DFT results

At the HSE06 level, InPd4Mn2As [R-3m] shows a magnetic moment per atom of 1.17 μ_B/atom.
At the PBEsol level, Al5SiS4 [I4/m] (P = 4 GPa) shows a lattice parameter a of 7.993 Å, a c lattice constant of 5.030 Å, a volumetric mass density of 3.010 g/cm^3, a nearest-neighbor distance averaged over all atoms of 2.487 Å, a shortest Al–neighbor distance in the first coordination shell of 2.483 Å and a d_max from Al to its first coordination shell of 2.603 Å.